SrCaMg5Ag (Pm)
functional: LAK
remark: doubtful: it includes the strain energy of another functional's geometry
energy of mixing ΔE_mix (reference states: SrCaAg6 and SrCaMg6, both in space group Pmm2): -13.53 meV per atom